Computed values

formula; symmetry; case; functional; formation energy from the elements [eV per atom]
ordered Ta₀.₅Nb₀.₅SiC₂; P3m1; P3m1 order with 20% unlike pairs; GGA-PBEsol; 0.04
B4N3Sb; P-6m2; -; PBE+D3(BJ); 1.22